Calculated properties

With transition-state theory on HSE06-D3(BJ)//r2SCAN+rVV10, we obtain for the reaction RuO4 → RuO4* (in which the surface's Si-N bond parts) at a full inhibitor layer of HCOOH (bound by HCOOH + NH2* → CHO2* + NH3; 4.3 per nm²) on a-Si<sub>3</sub>N<sub>4</sub> surface bearing 4.3 NH<sub>2</sub> groups and 4.3 NH groups per nm² (surface cell area 1.16 nm², p = 10 Pa) (remark: not checked against measurements; from a constrained structure, not a true saddle; its edge-sharing tetrahedra may be unusually reactive; one patch of a glass that a learned potential made; other bonds change too; the final products' energy is unknown; the slab has a lower form; with estimated vibrations) a log10 of the net rate per site in s⁻¹, ignoring competing reactions (150 °C) of -21.7, a log10 of the net rate per site in s⁻¹, ignoring competing reactions (250 °C) of -17.4 and a log10 of the net rate per site in s⁻¹, ignoring competing reactions (350 °C) of -14.4.